DFT results

* one Y adatom on unsupported monolayer graphene bearing a divacancy in the 555-777 configuration: HSE06+rVV10 on r2SCAN+rVV10 geometries (remark: the same calculation in r2SCAN+rVV10 missed its lab check; an electronic state is unsure) binding energy at the global-minimum site with respect to the free atom, positive if bound 4.41 eV, energy at the penetration transition state, referenced to the free atom 2.17 eV, energy at the most stable site relative to an adatom on the pristine sheet -2.71 eV, transition-state energy of through-layer migration, adatom on the pristine layer as reference 3.86 eV
* one rhenium atom on a suspended hexagonal BN single layer with one boron monovacancy: r2SCAN+rVV10 (remark: this method missed its lab check; a second code binds it more weakly) binding energy at the global-minimum site with respect to the free atom, positive if bound 9.07 eV, energy at the penetration transition state, referenced to the free atom -7.95 eV
* Hf adatom on free-standing 1L 1H-WS<sub>2</sub> with a WS6 nanopore (one W and all six S bonded to it absent): HSE06+rVV10 on r2SCAN+rVV10 geometries (remark: the same calculation in r2SCAN+rVV10 missed its lab check; the empty opening is metastable) binding energy at the global-minimum site with respect to the free atom, positive if bound 9.41 eV, energy at the penetration transition state, referenced to the free atom -9.20 eV, energy at the most stable site relative to an adatom on the pristine sheet -7.42 eV, transition-state energy of through-layer migration, adatom on the pristine layer as reference -7.21 eV
* one Hf adatom on free-standing monolayer h-BN with a four-atom hole (one N and its three neighbours) whose 6 rim atoms each carry one H: RPBE on r2SCAN+rVV10 geometries (remark: the same calculation in r2SCAN+rVV10 missed its lab check; a lower state that displaces an atom of the sheet isn't counted) binding energy at the global-minimum site with respect to the free atom, positive if bound 0.26 eV, energy at the most stable site relative to an adatom on the pristine sheet -0.14 eV
* one Bi atom on suspended single-layer 1H-TaS<sub>2</sub> with two vertically aligned S vacancies, one per face: r2SCAN+rVV10 on rev-vdW-DF2 geometries (remark: this method missed its lab check; noisy, as this method makes the sheet falsely magnetic) binding energy at the global-minimum site with respect to the free atom, positive if bound 2.94 eV, energy at the penetration transition state, referenced to the free atom -1.10 eV, energy at the most stable site relative to an adatom on the pristine sheet -1.32 eV, transition-state energy of through-layer migration, adatom on the pristine layer as reference 0.53 eV
* Cu (copper) in Fm-3m, pair of substitutional ruthenium (replacing copper) and interstitial oxygen atoms, 108-site supercell, pair separation 3.09 Å, 3 common host neighbors, O coordinated by 6 Cu: DFT-r2SCAN (remark: not checked against measurements) binding energy of the complex (positive if association is favoured) -0.124 eV
* one Ru atom on free-standing monolayer h-BN with a 21.8° tilt boundary of pentagons and heptagons, with N-N bonds: HSE06+rVV10 on r2SCAN+rVV10 geometries (remark: the same calculation in r2SCAN+rVV10 missed its lab check) binding energy at the global-minimum site with respect to the free atom, positive if bound 1.45 eV, energy at the most stable site relative to an adatom on the pristine sheet -0.65 eV
* one Sb atom on a free-standing 1H-WSe<sub>2</sub> sheet with a WSe3 vacancy complex cut from the top side, three Se neighbours of the missing W being absent: rev-vdW-DF2 on r2SCAN+rVV10 geometries (remark: the same calculation in r2SCAN+rVV10 missed its lab check) binding energy at the global-minimum site with respect to the free atom, positive if bound 2.85 eV, energy at the penetration transition state, referenced to the free atom -1.71 eV, energy at the most stable site relative to an adatom on the pristine sheet -2.56 eV, transition-state energy of through-layer migration, adatom on the pristine layer as reference -1.42 eV
* single Nb atom on freestanding 1H-WS<sub>2</sub> monolayer with two adjacent S column vacancies (four S atoms missing): RPBE on r2SCAN+rVV10 geometries (remark: the same calculation in r2SCAN+rVV10 missed its lab check) binding energy at the global-minimum site with respect to the free atom, positive if bound 5.12 eV, energy at the penetration transition state, referenced to the free atom -2.29 eV, energy at the most stable site relative to an adatom on the pristine sheet -3.52 eV, transition-state energy of through-layer migration, adatom on the pristine layer as reference -0.70 eV
* one Y atom on free-standing monolayer 1H-MoS2 with a vacancy of one Mo and three of its S neighbours (cut from the upper face): HSE06+rVV10 on r2SCAN+rVV10 geometries (remark: the same calculation in r2SCAN+rVV10 missed its lab check) binding energy at the global-minimum site with respect to the free atom, positive if bound 7.04 eV, energy at the penetration transition state, referenced to the free atom -6.37 eV, energy at the most stable site relative to an adatom on the pristine sheet -4.45 eV, transition-state energy of through-layer migration, adatom on the pristine layer as reference -3.78 eV
* Ru adatom on suspended single-layer 1H-MoS<sub>2</sub> with a single Re_Mo substitution: RPBE on r2SCAN+rVV10 geometries (remark: the same calculation in r2SCAN+rVV10 missed its lab check) binding energy at the global-minimum site with respect to the free atom, positive if bound 3.15 eV, energy at the penetration transition state, referenced to the free atom 0.27 eV, energy at the most stable site relative to an adatom on the pristine sheet -0.89 eV, transition-state energy of through-layer migration, adatom on the pristine layer as reference 2.53 eV
* single Cu atom on unsupported pristine single-layer graphene at 4% equibiaxial tensile strain: r2SCAN+rVV10 (remark: this method missed its lab check) binding energy at the global-minimum site with respect to the free atom, positive if bound 0.78 eV, energy at the penetration transition state, referenced to the free atom 5.95 eV, most favourable site energy per Cu atom relative to bulk Cu 3.36 eV, formation energy of the pass-through transition state, referenced to bulk Cu 10.08 eV
* one Cr atom on defect-free freestanding single-layer 1H-MoS<sub>2</sub>: r2SCAN+rVV10 (remark: this method missed its lab check) binding energy at the global-minimum site with respect to the free atom, positive if bound 1.37 eV, energy at the penetration transition state, referenced to the free atom 1.71 eV, most favourable site energy per Cr atom relative to bulk Cr 2.38 eV, formation energy of the pass-through transition state, referenced to bulk Cr 5.46 eV
* 1T-HfS<sub>2</sub> monolayer, free-standing, with adjacent upper-face and lower-face S vacancies at minimum separation and one Pt atom: RPBE on r2SCAN+rVV10 geometries (remark: the same calculation in r2SCAN+rVV10 missed its lab check) binding energy at the global-minimum site with respect to the free atom, positive if bound 6.29 eV, energy at the penetration transition state, referenced to the free atom -4.69 eV, energy at the most stable site relative to an adatom on the pristine sheet -2.71 eV, transition-state energy of through-layer migration, adatom on the pristine layer as reference -1.11 eV
* Ru (elemental ruthenium) in P6<sub>3</sub>/mmc, pair of substitutional aluminum (replacing ruthenium) and interstitial hydrogen atoms, 96-site supercell, pair separation 2.02 Å, 4 common host neighbors, H coordinated by 5 Ru: PBEsol on rescaled r2SCAN geometries (remark: not checked against measurements) binding energy of the complex (positive if association is favoured) -0.051 eV
* single Zn atom on suspended 1H-MoS<sub>2</sub> monolayer with three S-column vacancies surrounding a single ring: RPBE on r2SCAN+rVV10 geometries (remark: the same calculation in r2SCAN+rVV10 missed its lab check) binding energy at the global-minimum site with respect to the free atom, positive if bound 1.47 eV, energy at the penetration transition state, referenced to the free atom 0.74 eV, energy at the most stable site relative to an adatom on the pristine sheet -1.62 eV, transition-state energy of through-layer migration, adatom on the pristine layer as reference 0.59 eV